Calculated properties

Within GGA-PBEsol, an isolated Ru adatom on Cu(111) with 25% Ta in the top layer (remark: not checked against measurements; the adatom is metastable, as it's lower once it enters or rearranges the surface; it may sink or react before it hops; the added element's arrangement is assumed) is found to have a hopping diffusion barrier in the easiest direction of 0.439 eV and a barrier for exchange with a surface atom of 0.424 eV.

Within r2SCAN+rVV10, a single Ru atom adsorbed on a pseudomorphic Ag bilayer on W(110) (remark: not checked against measurements; the adatom is partly embedded, or the surface buckles under it; probably depends on the cell's size; the added element's arrangement is assumed) is found to have a hopping diffusion barrier in the easiest direction of 0.340 eV.